First-principles data

crystal, system, method, remark, result
W-on-In substitutional defect near the amorphous HfO2/amorphous In3GaZn2O8 heterointerface, "6-coordinated site (all O) in amorphous In3GaZn2O8, 0.7 Å away from interface 2", HISS, one site in one model; one charge is only metastable; the glass itself may hold the carrier; includes a wider rearrangement of the stack; not converged with the cell's size, (+3/+2) charge transition level above the VBM of amorphous In3GaZn2O8 4.10 eV; (+3/+1) charge transition level above the VBM of amorphous In3GaZn2O8 3.66 eV
C-on-O substitutional defect near the amorphous Al2O3/amorphous In3GaZn2O8 heterointerface, 0.3 Å into the a-Al2O3 from interface 1, HISS, one site in one model; one charge is only metastable; includes a wider rearrangement of the stack; the same calculation in HSE06 missed its lab check, (+4/+3) charge transition level above the VBM of amorphous In3GaZn2O8 4.53 eV; (+4/-2) charge transition level above the VBM of amorphous In3GaZn2O8 3.34 eV; (+2/+1) charge transition level above the VBM of amorphous In3GaZn2O8 4.18 eV; (0/-1) charge transition level above the VBM of amorphous In3GaZn2O8 3.45 eV